Crystal & Symmetry & System & Method & Net spin moment of the cell [μB] \\
\hline
La$_2$WO$_6$ & P2$_1$/c & Cl$_{\mathrm{O}}$ defect (site 2 of 3), 8.33% Cl & AM05 & 1 \\